Q: What does DFT (PBEsol) give for Y2InSc2N5 (space group Immm) (under 6 GPa pressure)?
A: The a-axis lattice constant is 3.272 Å, the b-axis lattice constant is 4.626 Å, the unit-cell parameter c is 16.36 Å, the ρ_calc is 6.069 g/cm³, the average distance from each atom to its closest neighbor is 2.269 Å and the ⟨dNN⟩ (Y site, 6-fold coordination) is 2.335 Å.

Task: estimate the PET-MAD-S 1.6+D3(BJ) (machine-learned potential) result for NaLiHfMoO6 (space group R3).
Answer: bulk modulus B0 99 GPa

Q: What does SevenNet-0 (machine-learned potential) give for rock-salt HfN (space group Fm-3m) (-2% uniaxial strain along [001])?
A: The lowest zone-centre optic mode frequency (negative when imaginary) is 334.4 cm⁻¹.

Task: estimate the WC result for Nb2CN (space group P3m1).
Answer: N(E) within ~0.2 eV of EF 0.703 states/eV per atom and average Fermi velocity 3.301 10⁵ m/s